PBE-1/2 on Cu 3d and S 3p predicts that chalcopyrite CuBS2 (shells: Cu 3d S 3p) has a direct–fundamental gap difference from DFT-1/2 (PBE, self-energy correction on Cu 3d and S 3p) of 0.01 eV.